crystal & space group & case & theory & remark & result \\
\hline
a-SiO$_2$ with a surface OH coverage of 4.1 per nm² & - & MoO2Cl2 adsorbed on a full inhibitor layer of 1,2,4-triazole (bound by triazole + OH* → C2H2N3* + H2O; 3.4 per nm²), less one molecule per cell,, 1.45 nm² supercell & r2SCAN+rVV10 & one patch of a glass that a learned potential made; the slab has a lower form & minimum Mo(molecule)–N(inhibitor) distance 2.43 Å; height of the precursor Mo atom above the topmost heavy atom of the undisturbed layer 0.6 Å; total Bader charge of the adsorbed molecule -0.11 e \\
gaseous MoO2FCl & - & name: chlorofluorodioxomolybdenum & B2GP-PLYP-D3(BJ)//ωB97X-D3(BJ) & not checked against measurements; spin-contaminated & vertical IE 12.76 eV; adiabatic ionization potential 12.24 eV \\
H-terminated Ge(100)-(2×1) (one H per dimer atom) & - & etch step (*Ge)2GeF2 + HCl(g) → (*Ge)GeClF2 + *GeH (HCl breaking the Ge-Ge back bond; once the site has reacted with 1 HF), 1.28 nm² surface cell & r2SCAN+rVV10 & not checked against measurements & E$_{ads}$ of the reactant (negative if bound) -0.31 eV; E(product) − E(separated reactants) -0.24 eV \\
wurtzite-type AlN with Sc substituting 33.3% of the cations in c-axis-oriented columns & - & Al$_{32}$Sc$_{16}$N$_{48}$ supercell, cell relaxed to zero stress, no domain walls & DFT (PBEsol) & - & d33 23.6 pm/V; d31 -8.6 pm/V; d15 -2.8 pm/V; thin-film piezoelectric coefficient d33,f along c, substrate-clamped 12.47 pm/V \\
3C-silicon carbide & F$\bar{4}$3m & point defect Sn$_\text{C}$, charge-neutral & r2SCAN meta-GGA & - & tin–silicon distance for the 4 closest silicon neighbors 2.28 Å; k$_{stretch}$(Sn–Si) for the 4 nearest Si atoms 17.8 eV/Å² \\
7 atomic layers of N-terminated rocksalt TaN(111) between MnP-type NiSi(010) leads & - & layers named in order from the bottom, domain matching 3:10:3 in surface cells, strain within 2.3%, close-packed rows offset in azimuth by 7° then 7° relative to the preceding layer & LAK + Landauer transport & the same calculation in r2SCAN missed its lab check on sharp joins of pure metals; an idealized interface; a layer is distorted or partly rebuilt & specific resistance 8.81 fΩ m²; mean electron reflection probability 82.8 %; conductance per area from the Landauer formula 0.09396 ×10¹⁵ S/m² \\
gaseous Cr(CO)3⁻ & - & sextet, anion of: tricarbonylchromium & ωB97X-D3(BJ) & a ground state's spin is unsure & E$_{ZPE}$ 0.603 eV; lowest harmonic wavenumber ν̃_min 35 cm⁻¹; ω$_{max}$ (harmonic) 1989 cm⁻¹ \\
β-silicon nitride & - & C$_\text{N}$-C$_\text{N}$, charge -1, spin 1/2, on the N site with 3 Si at a mean 1.73 Å and the N site with 3 Si at a mean 1.73 Å, about C3h symmetry, nucleus: N with 3 Si at 1.74 Å, 3.0 Å from the atom with the most spin, mean of 2 alike & HSE06 hybrid DFT & this charge is never the stable one & N$_p$↑ − N$_p$↓ in the atom's PAW sphere 0.016 electrons \\
atomic Ru adsorbed on Ru(0001) precovered with 7.9 SiF per nm² & - & surface cell area 1.02 nm² & r2SCAN+rVV10//rev-vdW-DF2 & the same calculation in rev-vdW-DF2 missed its lab check on clean surfaces; the layer has a lower arrangement that the search missed; the search may have missed a lower arrangement of the layer & E$_f$ vs. bulk Ru 0.96 eV; E$_{ads}$ − E$_{ads}$(clean surface), positive if weaker -0.41 eV \\
clean (001) face of TiSi$_2$ in the C54 structure & - & surface Ti atom (bonded to 7 Si, and to N and Ta of the adsorbate; 0.1 Å above the adsorbate-free surface's top heavy atom) beside reacted Ta(NtBu)(NEt2)3 (split into C12H29N3Ta (on Si and Ti) and C4H10N (on Si and Ti)), areal coverage of 0.64 per square nanometer & PBEsol ΔSCF on r2SCAN+rVV10 geometries & its lab check passed, but had no case like this; the thin slab distorts; the surface is metastable, as it has a lower form; other products may be lower & Ti 2p3/2 binding energy shift relative to the substrate peak 0.52 eV \\
reaction of RhCl(CO)$_2$ with SiH$_4$ to form Rh(SiH$_3$)(CO)$_2$ and HCl in the gas phase & - & - & CCSD(T)//ωB97X-D3(BJ) & not checked against measurements & H(products) − H(reactants) at 298 K 24.4 kJ mol⁻¹ \\
pristine (101) facet of anatase TiO$_2$ & - & O atom (in C5HF6O2; bonded to C, and to Ti of the surface; one of 2 alike) of reacted hexafluoroacetylacetone (enol) (split into C5HF6O2 (on Ti) and H (on O)), areal coverage of 0.86 per square nanometer & HSE06 ΔSCF on r2SCAN+rVV10 geometries & not checked against measurements; other products may be lower & core-level O 1s binding-energy shift (relative to O bonded to C in gaseous Hhfac) -1.57 eV \\
free pair of neutral chromium and germanium atoms & - & best candidate found for the electronic ground state & scalar-relativistic r2SCAN & - & HOMO energy at 0.6 Å -4.80 eV; HOMO energy at 0.7 Å -4.71 eV; HOMO energy at 0.8 Å -4.65 eV; HOMO energy at 0.9 Å -4.27 eV; HOMO energy at 1 Å -2.99 eV; HOMO energy at 1.1 Å -3.95 eV \\
polar o-ZrO$_2$ with 6.25% of the cations replaced by Sc and 1.56% of the O sites left vacant as compensation & - & (111) film, +3% biaxial strain, one Zr$_{30}$Sc$_2$O$_{63}$ SQS & r2SCAN+rVV10 & not checked against measurements; the polar phase is strongly distorted & a-axis lattice parameter 5.322 Å; unit-cell dimension along the b axis 5.120 Å; cell length c 5.141 Å \\
gaseous GeClI3⁺ & - & doublet, cation of: chlorotriiodogermane & ωB97X-D3(BJ) & - & lowest Hirshfeld spin population on a single I atom -0.01; highest Hirshfeld atomic spin density on any I atom 0.50 \\
ordered Sc$_{0.125}$Al$_{0.875}$N & Cm & point defect Ru$_\text{i}$, alloy with ordered site occupancies & DD-RSH-CAM & - & Ru–N nearest-neighbour bond length for charge +4 1.84 Å; Ru–N nearest-neighbour bond length for charge +3 1.95 Å; Ru–N nearest-neighbour bond length for charge +2 2.06 Å; Ru–N nearest-neighbour bond length for charge +1 2.24 Å; Ru–N nearest-neighbour bond length for charge 0 1.96 Å; Ru–N nearest-neighbour bond length for charge -1 2.02 Å \\